When cubic Tc₂TaTi(2 1 1) surface (Fm-3m) is calculated with DFT (r2SCAN), the E_surf is 3.14 J m-2.